Computed values

Formula	Space group	Theory	Result
Pd6Cu5Sn	Cmmm	r2SCAN	mean Bader charge (Pd) -0.33 e; mean Bader charge (Cu) 0.23 e; mean Bader charge (Sn) 0.87 e
Li3Ag5F8	R-3m	r2SCAN	mean Bader charge (Li) 0.92 e; mean Bader charge (Ag) 0.72 e; mean Bader charge (F) -0.80 e
Ag3ZrF8	Pm-3m	r2SCAN	mean Bader charge (Ag) 1.02 e; mean Bader charge (Zr) 2.90 e; mean Bader charge (F) -0.75 e
Ca2Pd3PtSi4	P-4m2	r2SCAN	mean Bader charge (Ca) 1.42 e; mean Bader charge (Pd) -1.07 e; mean Bader charge (Pt) -1.43 e; mean Bader charge (Si) 0.45 e